Calculated properties

| Compound | Space group | Functional | rms electron velocity at the Fermi level [10⁵ m/s] | Plasma frequency along the a axis [eV] | b-axis plasma frequency [eV] | ωp (E ∥ c) [eV] |
|---|---|---|---|---|---|---|
| cubic LiNiSn2 | Fm-3m | r²SCAN | 7.33 | 6.17 | 6.17 | 6.17 |